{"compound": "orthorhombic GeO6Si2", "space_group": "C222", "system": "under biaxial strain of +1% in the (001) plane, other dimensions fixed", "method": "rigid-ion Morse (force field)", "strain energy [meV/atom]": 2.460, "average in-plane stress (σ_xx + σ_yy)/2 (tensile > 0) [GPa]": 2.607}
{"compound": "rhombohedral Co2CrSb2Ti", "space_group": "R3m", "system": "uniaxial [11-20] strain of +0.5%", "method": "SevenNet-0 (machine-learned potential)", "strain energy [meV/atom]": 0.111, "longitudinal stress in uniaxial tension (+) or compression (−) [GPa]": 0.430}
{"compound": "rhombohedral As7Ga3In4", "space_group": "R3m", "system": "-1% equibiaxial strain in (0001)", "method": "r2SCAN meta-GGA", "strain energy [meV/atom]": 2.201, "average in-plane stress (σ_xx + σ_yy)/2 (tensile > 0) [GPa]": -1.372}
{"compound": "trigonal CNTi2", "space_group": "P3m1", "system": "uniaxial [0001] strain of +2.4%", "method": "PET-OMat-S (machine-learned potential)", "strain energy [meV/atom]": 7.030, "longitudinal stress in uniaxial tension (+) or compression (−) [GPa]": 9.665}
{"compound": "CuInP2Se6", "space_group": "P-31c", "system": "+1.5% biaxial strain in the (0001) plane", "method": "PBE+D3(BJ)", "strain energy [meV/atom]": 3.571, "average in-plane stress (σ_xx + σ_yy)/2 (tensile > 0) [GPa]": 1.669}
{"compound": "germanium(II) selenide", "system": "2D sheet, under an in-plane biaxial strain of -1%", "method": "DFT (PBE)", "strain energy [meV/atom]": 1.478, "average in-plane stress (tensile positive) [N/m]": -0.575}
{"compound": "orthorhombic BaLi4MgSi2", "space_group": "Pmm2", "system": "-3.6% equibiaxial strain in (100)", "method": "DFT (PBEsol)", "strain energy [meV/atom]": 12.76, "average in-plane stress (σ_xx + σ_yy)/2 (tensile > 0) [GPa]": -2.824}
{"compound": "tetragonal ordered Sr0.5Ca0.5CuO2", "space_group": "P4/mmm", "system": "+1% equibiaxial strain in (001)", "method": "MACE-MPA-0 (machine-learned potential)", "strain energy [meV/atom]": 2.797, "average in-plane stress (σ_xx + σ_yy)/2 (tensile > 0) [GPa]": 3.434}
{"compound": "monoclinic Au3Cu2Pd2Si3", "space_group": "P2/m", "system": "uniaxial [010] strain of -1.6%", "method": "MACE-MPA-0 (machine-learned potential)", "strain energy [meV/atom]": 0.947, "longitudinal stress in uniaxial tension (+) or compression (−) [GPa]": -1.284}
{"compound": "trigonal HfPtS2Se2", "space_group": "P3m1", "system": "+2% [1-100] uniaxial strain, lateral dimensions fixed", "method": "MACE-MPA-0+D3(BJ) (machine-learned potential)", "strain energy [meV/atom]": 3.286, "longitudinal stress in uniaxial tension (+) or compression (−) [GPa]": 2.429}
{"compound": "rock-salt indium monoantimonide", "system": "+0.5% equibiaxial strain in (001)", "method": "SevenNet-l3i5 (machine-learned potential)", "strain energy [meV/atom]": 0.453, "average in-plane stress (σ_xx + σ_yy)/2 (tensile > 0) [GPa]": 0.497}
{"compound": "Al3AsSb2", "space_group": "P3m1", "system": "+1.5% biaxial strain in the (11-20) plane", "method": "DFT (PBE)", "strain energy [meV/atom]": 4.329, "average in-plane stress (σ_xx + σ_yy)/2 (tensile > 0) [GPa]": 1.660}
{"compound": "orthorhombic CuIn5S4Se4", "space_group": "Cmm2", "system": "uniaxial [010] strain of -4.5%", "method": "r2SCAN meta-GGA", "strain energy [meV/atom]": 9.633, "longitudinal stress in uniaxial tension (+) or compression (−) [GPa]": -2.610}
{"compound": "trigonal carborundum", "space_group": "P3m1", "system": "-0.75% equibiaxial strain in (0001)", "method": "GFN1-xTB (tight binding)", "strain energy [meV/atom]": 1.977, "average in-plane stress (σ_xx + σ_yy)/2 (tensile > 0) [GPa]": -3.785}
{"compound": "BaPbOS", "space_group": "R3m", "system": "-1% uniaxial strain along [0001]", "method": "RPBE", "strain energy [meV/atom]": 0.435, "longitudinal stress in uniaxial tension (+) or compression (−) [GPa]": -0.540}
{"compound": "monoclinic AsClCuGa", "space_group": "Cc", "system": "uniaxial [010] strain of -0.75%", "method": "MACE-MPA-0 (machine-learned potential)", "strain energy [meV/atom]": 0.102, "longitudinal stress in uniaxial tension (+) or compression (−) [GPa]": -0.188}
{"compound": "Li2TiF6", "space_group": "P42/mnm", "system": "-1.5% uniaxial strain along [100]", "method": "SevenNet-l3i5 (machine-learned potential)", "strain energy [meV/atom]": 0.469, "longitudinal stress in uniaxial tension (+) or compression (−) [GPa]": -0.886}
{"compound": "orthorhombic ordered TiSe0.5S0.5", "space_group": "Pmm2", "system": "+1.2% equibiaxial strain in (010)", "method": "DFT-LDA", "strain energy [meV/atom]": 3.912, "average in-plane stress (σ_xx + σ_yy)/2 (tensile > 0) [GPa]": 3.678}
{"compound": "rhombohedral ordered Sc0.4In0.4Al0.2N", "space_group": "R3m", "system": "-1.2% equibiaxial strain in (0001)", "method": "DFT (PBE)", "strain energy [meV/atom]": 4.652, "average in-plane stress (σ_xx + σ_yy)/2 (tensile > 0) [GPa]": -5.477}
{"compound": "Zr2Ti3N5", "space_group": "R-3m", "system": "-1% biaxial strain in the (0001) plane", "method": "PET-MAD-S 1.6 (machine-learned potential)", "strain energy [meV/atom]": 2.518, "average in-plane stress (σ_xx + σ_yy)/2 (tensile > 0) [GPa]": -3.861}
{"compound": "β-quartz silicon(IV) oxide", "system": "under biaxial strain of +3% in the (0001) plane, other dimensions fixed", "method": "PET-MAD-S 1.6 (machine-learned potential)", "strain energy [meV/atom]": 21.23, "average in-plane stress (σ_xx + σ_yy)/2 (tensile > 0) [GPa]": 8.022}
{"compound": "monoclinic ordered Al0.25In0.25Ga0.5Sb", "space_group": "Pm", "system": "+0.8% equibiaxial strain in (001)", "method": "PET-OMAD-S (machine-learned potential)", "strain energy [meV/atom]": 1.130, "average in-plane stress (σ_xx + σ_yy)/2 (tensile > 0) [GPa]": 0.747}
{"compound": "trigonal ordered MoSe0.75Te1.25", "space_group": "P3m1", "system": "shear strain of +3.38% between the [1-100] and [0001] directions", "method": "rev-vdW-DF2", "strain energy [meV/atom]": 1.408, "shear stress [GPa]": 0.377}
{"compound": "AlCNb2 MAX phase", "space_group": "P6_3/mmc", "system": "under biaxial strain of +1.5% in the (0001) plane, other dimensions fixed", "method": "PET-OMat-S (machine-learned potential)", "strain energy [meV/atom]": 6.988, "average in-plane stress (σ_xx + σ_yy)/2 (tensile > 0) [GPa]": 4.894}
{"compound": "WMo3S8", "space_group": "Imm2", "system": "-1.5% biaxial strain in the (010) plane, other dimensions held", "method": "optB88-vdW", "strain energy [meV/atom]": 7.181, "average in-plane stress (σ_xx + σ_yy)/2 (tensile > 0) [GPa]": -4.252}
{"compound": "SiGe", "space_group": "Pmma", "system": "+1.2% biaxial strain in the (100) plane", "method": "r²SCAN+rVV10", "strain energy [meV/atom]": 3.823, "average in-plane stress (σ_xx + σ_yy)/2 (tensile > 0) [GPa]": 2.362}
{"compound": "beta-gallium monosulfide", "space_group": "P6_3/mmc", "system": "uniaxial [1-100] strain of -0.75%", "method": "PET-OMAD-S+D3(BJ) (machine-learned potential)", "strain energy [meV/atom]": 0.352, "longitudinal stress in uniaxial tension (+) or compression (−) [GPa]": -0.748}
{"compound": "RuPtGeSi", "space_group": "P21", "system": "-2.25% biaxial strain in the (010) plane, other dimensions held", "method": "DFT (PBE)", "strain energy [meV/atom]": 21.48, "average in-plane stress (σ_xx + σ_yy)/2 (tensile > 0) [GPa]": -11.13}
{"compound": "trigonal CN2Nb2W", "space_group": "P3m1", "system": "uniaxial [0001] strain of +1.6%", "method": "SevenNet-0 (machine-learned potential)", "strain energy [meV/atom]": 3.971, "longitudinal stress in uniaxial tension (+) or compression (−) [GPa]": 7.231}
{"compound": "BrGe2P", "system": "2D sheet, under an in-plane biaxial strain of -1.2%", "method": "DFT (PBE)", "strain energy [meV/atom]": 1.518, "average in-plane stress (tensile positive) [N/m]": -0.953}
{"compound": "BaSrRu2O6", "space_group": "P4/mmm", "system": "-4.5% biaxial strain in the (001) plane", "method": "SevenNet-l3i5 (machine-learned potential)", "strain energy [meV/atom]": 44.49, "average in-plane stress (σ_xx + σ_yy)/2 (tensile > 0) [GPa]": -11.94}
{"compound": "B1 iron monoxide", "system": "under biaxial strain of +2% in the (001) plane, other dimensions fixed", "method": "PET-OMat-S (machine-learned potential)", "strain energy [meV/atom]": 5.994, "average in-plane stress (σ_xx + σ_yy)/2 (tensile > 0) [GPa]": 4.231}